Simulation summary

optB88-vdW predicts that orthorhombic Co3Pt2PdNi2 (space group Pmmm, no. 47) has a density of states within about 0.2 eV of the Fermi energy of 1.225 states/eV per atom, a spin polarization near the Fermi level of -66.45 % and a largest on-site spin moment of 1.775 μB.